Simulation summary

[r2SCAN+rVV10] adsorbate-free Mo(110), etch step HBr(g) → Br (on 3 Mo) + H (on 3 Mo) (HBr breaking its H-Br bond), 1.12 nm² cell: zero-point correction to the reaction energy (from the separated reactants to the product) = 0.03 eV
[LAK + Landauer transport] P at the Σ3 (111)[11̄0] STGB of W (bcc), interstitial, 1.44 solute atoms per nm² (remark: the same calculation in r2SCAN missed its lab check on pure metals' clean boundaries; the functionals differ widely on the added resistance; may not be converged): specific resistance added to the clean boundary's = 0 fΩ m², specific resistance = 1.68 fΩ m², mean electron reflection probability = 55.3 %, Landauer conductance per area = 0.3295 ×10¹⁵ S/m²
[DD-r2SCAN] monoclinic ZrO₂ (P2₁/c), Mo dopant on a Zr site, net spin 1 μB at charge +1 and 2 μB at charge 0 (remark: from an extrapolated curve; such barriers missed their lab check, and real ones can be far lower): classical capture barrier from the configuration-coordinate curves (electron capture at charge +1) = 0.95 eV
[PBE0-D3(BJ)] gas-phase reaction WBr3 → WBr2 + Br: W-Br distance to the leaving ligand in the reactant = 2.380 Å, total Wiberg-Mayer bond order to the leaving ligand = 1.03, relaxed force constant of the bond that breaks = 247 N/m, Bader charge on the leaving ligand in the reactant = -0.47 e, electronic dissociation energy to unrelaxed fragments = 390 kJ/mol
[r2SCAN on r2SCAN+rVV10 geometries] clean (0001) surface of ruthenium, surface Ru atom (bonded to 9 Ru, and to C of the adsorbate; level with the adsorbate-free surface's top heavy atom; one of 3 alike) beside reacted AlMe2(OiPr) (split into C4H10AlO (on Ru) and CH3 (on Ru)), coverage 0.99 per nm² (remark: other products may be lower): Bader charge of Ru (ground state) = 0.06 e, Bader charge of Ru (with the core hole, counting its charge) = -0.22 e
[r2SCAN+rVV10] Al on free-standing pristine 1L 1H-WSe₂ under +2% biaxial strain (tensile), where it lands: Bader charge of Al = 0.89 e, shortest Al-Se distance = 2.70 Å
[RPBE on r2SCAN+rVV10 geometries] short-circuited SrIrO₃/BaTiO₃/SrIrO₃ (001) capacitor with a tetragonal P4mm film and IrO₂-terminated electrodes, 17 cation planes thick, ending in BaO, cubic perovskite SrIrO3 strained to fit the film, abrupt single-domain model (remark: the same calculation in HSE06 missed its lab check; a band edge is near the Fermi level in r2SCAN+rVV10, so carriers may spill into the film): electron barrier (interface that the polarization points away from) = 0.74 eV, electron barrier (interface that the polarization points toward) = 0.01 eV, hole barrier (interface that the polarization points away from) = 1.14 eV, hole barrier (interface that the polarization points toward) = 1.87 eV
[LAK] tetragonal W₅Si₃, r2SCAN structure: product ρλ of resistivity and mean free path (constant mean free path, along a) = 15.1 ×10⁻¹⁶ Ω m², product ρλ of resistivity and mean free path (constant mean free path, along c) = 17.5 ×10⁻¹⁶ Ω m², product ρλ of resistivity and mean free path (constant mean free path, from the conductivity's mean over directions) = 15.9 ×10⁻¹⁶ Ω m²
[PBEsol + defect scattering theory] AlNi (Pm3̄m), Mg dopant on a Ni site (remark: not checked against measurements): residual resistivity in the dilute limit = 2.91 μΩ cm per at.%
[scalar-relativistic r2SCAN] an isolated pair of neutral O and Ba atoms, lowest electronic state found, spin-unrestricted: expectation value of S² (0.2 Å apart) = 2.00, expectation value of S² (0.25 Å apart) = 1.01, expectation value of S² (0.3 Å apart) = 2.00, expectation value of S² (0.35 Å apart) = 2.00, expectation value of S² (0.4 Å apart) = 2.01, expectation value of S² (0.45 Å apart) = 1.01
[DFT-HSE06] vacant O site in amorphous In–Ga oxide (In:Ga = 3:1), mean over 5 sites with 2 In + 1 Ga around the O site, Fermi level at the conduction band minimum, against ½O2 (remark: a learned potential made the glass; not checked against measurements): formation energy (charge +2) = 2.61 eV
[HSE06-D3(BJ)//r2SCAN+rVV10] clean Si(001)-2x1, reaction AsCl3(g) → AsCl2* + Cl* (dissociative adsorption; the two halves go to opposite ends of two neighbouring dimers) at whichever two nearby dimer atoms give the lowest path (bare Si and bare Si), 2.36 nm² cell (remark: not checked against measurements): reaction energy (from the separated reactants to the product, at the best site found) = -3.49 eV